Computed values

With r2SCAN, we obtain for the (010) surface of Pb3Sn2SeTe4 [Imm2] (12.6 Å film) an ionization energy of 4.40 eV.
With r2SCAN, we obtain for the Co5Ni6Pd (010) surface [Cmmm, #65] (d_slab = 15.7 Å) (remark: doubtful) a spin polarisation near the Fermi level of -63.89 %.